DFT results

compound	symmetry	system	expt.	method	remark	result
Cu6BaAs2	P4/mmm	-	-	r2SCAN+SOC	-	D(E) averaged from about 0.4 eV below to about 0.4 eV above EF 0.277 states/eV per atom
InAg2Sr2	-	film, in (101) orientation,, thickness ≈ 9 Å, indices referred to the ordered cell, Na substituted for the outermost Sr	-	HISS	doubtful	D(E) averaged from about 0.2 eV below to about 0.2 eV above EF 0.538 states/eV per atom
Ti3TeSe2	C2/m	-	-	rev-vdW-DF2	doubtful: it relaxed to a cell whose proportions differ from the given one's by over 8%	formation energy -0.98 eV per atom
Ni2Co2Ti3ZrGe4	Pm	-	-	r2SCAN+rVV10	-	formation energy -0.66 eV per atom
SnOsNbLi(1 1 0) surface	F-43m	6.7-Å-thick slab	-	PBEsol+DMFT	-	largest local d moment surviving at long times in the paramagnet 0.215 Bohr magnetons; instantaneous d-shell moment (maximum over sites) 1.765 Bohr magnetons; effective mass enhancement 1.071
AlCoNb	Amm2	neutral V_Nb center (next to 5 Al, 7 Co and 4 Nb), 36-atom supercell	-	hybrid DFT (HSE06)	-	D(E) averaged from about 0.4 eV below to about 0.4 eV above EF 0.583 states/eV per atom
Cu3SbTeSe3	Cm	-	-	SG4	doubtful: it includes the strain energy of another functional's geometry	Cu3SbSe4–Cu3SbTe4 mixing energy (I-42m endmembers as reference) 7.215 meV atom⁻¹
TlHoS2	R-3m	-	-	WC	not the ground state	magnetization M 0.99 μB/atom
ScLa3O6	Amm2	F_O center (next to 2 Sc), 1 in every 18 substituted	-	hybrid DFT (HSE06)	-	cell length a 3.948 Å; b lattice parameter 9.481 Å; cell length c 8.398 Å; average nearest-neighbor distance at the 2-coordinate dopant site 2.111 Å; relative variation of the volume per atom 0.690 %
NaCl-type SnSe	-	Nb_Sn center, 1 in every 16 substituted	-	DFT-PBEsol	doubtful: the moment doesn't fit the electron count, so bands are partly filled on this k-mesh	net magnetic moment of the simulation cell (spin only) 1.631 Bohr magnetons; largest local magnetic moment (spin contribution) 1.125 Bohr magnetons
InGa4AlP6	C2	Sn substituting for In, 1 in 4	-	hybrid DFT (HSE06)	-	calculated largest spacing between adjacent energy levels near the Fermi level 2.222 eV; calculated gap between the highest occupied and lowest unoccupied levels 0.000 eV
Al3PdCa3Ge2(10-10) surface	P-62m	6.0-Å-thick slab	-	DFT (r2SCAN)	-	surface formation energy 1.19 J m⁻²
In3Au6Sb2(0 0 1) surface	P21/c	4.9-Å-thick slab	-	DFT-PBEsol	-	average nearest-neighbor distance 2.700 Å; z_max − z_min of the slab's atomic positions 3.552 Å; minimum distance between any two atoms 2.631 Å
PdVS2(11-20) surface	P-6m2	6.1-Å-thick slab	-	hybrid DFT (HSE06)	doubtful: it includes the strain energy of another functional's geometry	surface formation energy 1.07 J m⁻²
Sc2CsF7	Cmmm	neutral V_F center (site 2 of 3), 30-atom supercell	-	WC	-	calculated largest spacing between adjacent energy levels near the Fermi level 4.541 eV; calculated gap between the highest occupied and lowest unoccupied levels 0.815 eV
C40 CrSi2	P6222	Ir substituting for Cr, 1 in 9	undoped CrSi2 (C40, P6222): band gap 0.35 eV (thermal gap, resistivity and Hall effect)	hybrid DFT (HSE06)	-	calculated largest spacing between adjacent energy levels near the Fermi level 0.295 eV; calculated gap between the highest occupied and lowest unoccupied levels 0.000 eV
CrB-type MnB	-	C_B center, C doping level: 12.5%	-	HSEsol	-	D(E) averaged from about 0.4 eV below to about 0.4 eV above EF 0.265 states/eV per atom; near-EF spin polarization -20.12 %; net magnetic moment of the simulation cell (spin only) 22.84 Bohr magnetons; largest local magnetic moment (spin contribution) 3.144 Bohr magnetons
Au4Pd3(0 1 0) surface	Immm	3.9-Å-thick slab	-	DFT (r2SCAN)	-	calculated E_gap 0.00 eV
NbK3Se2Te2(1 1 0) surface	Fmm2	8.1-Å-thick slab	-	HISS	-	ionisation energy 5.91 eV
InZn2Hf3	-	film, in (101) orientation,, ~12 Å thick ({301} of the parent tetragonal lattice), outermost Zn replaced by Al	-	AM05	-	WF 3.73 eV
Cu3CsO2	P-3m1	Pt_Cu center, Pt doping level: 11.1%	-	RS-DDH	doubtful: a hybrid seldom loses a moment, so this one has probably kept a false state from its start	calculated largest spacing between adjacent energy levels near the Fermi level 2.325 eV; calculated gap between the highest occupied and lowest unoccupied levels 0.000 eV; net magnetic moment of the simulation cell (spin only) 0.000 Bohr magnetons; largest local magnetic moment (spin contribution) 0.000 Bohr magnetons
Nb6RhAu	Pm-3	-	-	DFT-PBEsol	-	D(E) averaged from about 0.4 eV below to about 0.4 eV above EF 1.009 states/eV per atom
Ga2MgTe4(1 0 1) surface	I-42m	5.4-Å-thick slab	-	HISS	-	calculated E_gap 2.25 eV
SnZrS4	Imma	-	-	MACE-MPA-0 (machine-learned potential)	-	arithmetic mean of the Voigt and Reuss shear moduli 22.74 GPa; polycrystalline Young's modulus (Hill) 57.27 GPa; Voigt-Reuss-Hill Poisson ratio ν_VRH 0.259; longitudinal wave velocity of the polycrystalline aggregate 4.258 km s⁻¹; S-wave velocity of the polycrystalline material 2.428 km s⁻¹; θD from the mean sound velocity 277.5 K
SnTa2O6(1 1 0) surface	C2/m	14.1-Å-thick slab	-	DFT-PBEsol	-	conduction band minimum below the vacuum level 3.01 eV
Ni2PdTi3(1 1 0) surface	P4/mmm	7.9-Å-thick slab	-	vdW-DF2	doubtful: it includes the strain energy of another functional's geometry	surface formation energy 1.42 J m⁻²
Co2SrN2	I4/mcm	neutral B_i center, 30-atom supercell	-	DFT (r2SCAN)	-	maximum atomic displacement in the host lattice 0.687 Å
Cu2CdSiSe4	I-42m	Sb substituting for Se, 1 in 16	-	DFT (r2SCAN)	-	substitution energy E_sub 1.74 eV
Zn2MgO3	P21/m	Li_Zn center (site 2 of 2), 1 in every 8 substituted	-	DFT (r2SCAN)	-	substitution energy E_sub 0.20 eV
Ca2Zn3Ga4Si	C222	-	-	r2SCAN+SOC	-	D(E) averaged from about 0.4 eV below to about 0.4 eV above EF 0.232 states/eV per atom
AlCuZr	P31m	neutral V_Zr center, 27-atom supercell	-	DFT-PBEsol	-	D(E) averaged from about 0.4 eV below to about 0.4 eV above EF 0.599 states/eV per atom
Al2SrS4	Cccm	-	-	PET-MAD-S 1.6 (machine-learned potential)	-	average volume per atom 23.7 A^3/atom